Computed values

B11 TiAu, -2% biaxial strain in the (001) plane by BEEF-vdW -> density of states within about 0.2 eV of the Fermi energy 0.517 states/eV per atom, mean carrier speed at the Fermi energy 4.153 10⁵ m/s, avg. in-plane stress (+ = tension) -2.524 GPa
CsGeBr$_3$ [P4/mmm] by revM11 -> median of the energy distribution of optical transitions 9.716 eV
NbPt [P2/m], +3.38% shear strain between [001] and [010] by mBEEF -> density of states within about 0.2 eV of the Fermi energy 0.506 states/eV per atom, strain energy E$_s$ 5.608 meV/atom, τ 3.348 GPa
TiCoNi$_2$ [P4/mmm], +1% biaxial strain in the (001) plane by PBEsol+DMFT -> maximum PM-phase persistent d-shell moment 0.328 μ_B, instantaneous d-shell moment (maximum over sites) 1.615 μ_B, quasiparticle mass enhancement 1.561
Sn3As2Se6 [P-3] by HSE06 -> calculated lowest direct bandgap 0.760 eV
CsAuHgSe$_2$ [Cmme] by PBEsol -> calculated lowest direct bandgap 1.426 eV
Ag$_2$Si$_3$ [P$\bar{3}$m1], on the lattice of Pt2Si3 by r2SCAN -> density of states within about 0.2 eV of the Fermi energy 0.372 states/eV per atom
LaIrCoO6 [P312], at 4 GPa by r2SCAN -> density of states within about 0.2 eV of the Fermi energy 0.158 states/eV per atom, degree of spin polarisation around E$_F$ -4.26 %, largest on-site spin moment 1.351 μ_B
PbZn2SnSe4 [Pmmm] by r2SCAN -> calculated electronic band gap 0.00 eV
Cr2TiTaN4 [Cm] by PET-OMat-S (machine-learned potential) -> isotropic shear modulus μ (Hill approximation) 122.6 GPa, Young's modulus E in the Hill approximation 313.2 GPa, Poisson's ratio from the Hill-averaged bulk and shear moduli 0.277, speed of sound (longitudinal, polycrystalline) 6.845 km/s, isotropic aggregate V$_S$ 3.802 km/s, θ$_D$ from the mean sound velocity 595.0 K
ordered Hf$_{0.5}$Zr$_{0.5}$Se$_{1.75}$Te$_{0.25}$ [Cm], -1% uniaxial strain along [001] by r²SCAN+D3(BJ) -> a 26.04 Å, b-axis lattice constant 3.799 Å, cell parameter along the c axis 6.505 Å, mass density 6.496 g/cm3, average distance from each atom to its closest neighbor 2.682 Å, shortest Zr–X distance (X in the first shell) 2.667 Å
ordered W$_{0.5}$Mo$_{0.5}$Se$_2$ [Cmm2] by PET-MAD-S 1.6 (machine-learned potential) (remark: doubtful: it includes the strain energy of another functional's geometry) -> heat of formation -0.68 eV per atom